Simulation summary

crystal & space group & system & theory & result \\
\hline
Fe3GaAl & R-3m & - & DFT-r2SCAN & largest atom-resolved magnetic moment 2.38 Bohr magnetons; μ$_{0M}$ 1.10 T; abs((N_↑ − N_↓)/(N_↑ + N_↓)) at E$_F$ 22 %; magnetic energy difference ΔE = E$_{other}$ − E$_{FM}$ (lowest-energy other order) 8 meV per magnetic atom \\
LiZn$_2$GeO$_3$N & Pmn2$_1$ & - & a calculation of effective masses (r²SCAN on HSE06's structure, without spin-orbit coupling) & DOS effective mass of electrons m$_{de}$ 0.30 m_e; m*$_{DOS}$,h 2.50 m_e; ⟨m$_h$*⟩ 2.12 m_e; smallest vertical gap to the next band up among states near the conduction band edge 3.47 eV; smallest principal value of the conduction-band effective mass tensor 0.30 m_e; largest principal value of the conduction-band effective mass tensor 0.31 m_e \\
Ag$_3$Ge$_5$P$_6$ & I$\bar{4}$3m & gap: own, wavelength: 365, period: 100, width: 30, height: 150 & Meep, on r²SCAN & wire grid polarizer contrast ratio at 365 nm 56.9 dB; 365 nm transmittance as a wire-grid polarizer 59 % \\
Ga4Al2P4S3 & Pmn21 & - & r²SCANh, of the electrons alone, at long wavelengths & Δn 0.130; refractive index 2.570 \\
Ba$_2$Hf$_2$Ge$_3$O$_{12}$ & P2$_1$ & - & DFT-r2SCAN & formation enthalpy -2.80 eV atom⁻¹ \\
MgCu4Sn & F-43m & - & a learned potential, quasi-harmonic to first order, on a structure that the potential relaxed and DFT didn't & MLIP-predicted c-axis CTE at 300 K 17.2 ppm/°C \\
MgNb$_2$N$_3$ (magnesium niobium nitride) & P6$_3$/mcm & - & DFT-PBEsol & mass density 6.88 g/cm³; signed distance to the hull of all other phases (positive above) -117 meV per atom; DOS at the Fermi level 0.02 per eV per atom \\
Hf3Ru3As2P & P-62m & - & DFT-r2SCAN & magnetic moment 0.00 Bohr magnetons per atom \\
In$_2$Ga$_3$O$_7$ (indium gallium oxide) & R$\bar{3}$m & - & DFT-r2SCAN & volume 11.5 Å³/atom \\
BaLa$_2$Si$_2$S$_2$ & R$\bar{3}$m & - & DFT-r2SCAN & mass density 4.92 g/cm³; signed distance to the hull of all other phases (positive above) -5 meV per atom; energy of cohesion 5.29 eV atom⁻¹; DOS at the Fermi level 0.26 per eV per atom \\
Sc$_2$BeSi$_3$ (scandium beryllium silicide) & P6/mmm & - & r²SCAN+rVV10 & modulus of rigidity 82 GPa; Young modulus 196 GPa \\
Ta2O3Br3 & Amm2 & gap: G0W0, wavelength: 589, thickness: 500 & G0W0 from r²SCAN & calculated G₀W₀ quasiparticle gap to which the spectrum is aligned 2.54 eV; calculated E$_g$ (G0W0) 2.54 eV \\